Ti₂MoRu (P4/mmm) | HSE03+SOC | density of states N(E) averaged over approximately EF ± 0.2 eV: 0.705 states/eV per atom | mean carrier speed at the Fermi energy: 5.159 10⁵ m/s
BiCu₂Sn₄ (R3̄m) | HSE06 (remark: doubtful) | density of states N(E) averaged over approximately EF ± 0.2 eV: 0.357 states/eV per atom